Computed values

lanthanum yttrium scandium antimonide (LaYSc2Sb2) in Imma was studied in SevenNet-l3i5 (machine-learned potential), where its polycrystalline shear wave velocity equals 2.103 km s⁻¹ and its Debye characteristic temperature from elastic data equals 232.9 K.
Mn2CoGa in F-43m was studied in DFT-r2SCAN, where its frequency of the lowest Γ-point optical mode (negative values denote imaginary frequencies) equals 171.8 cm⁻¹.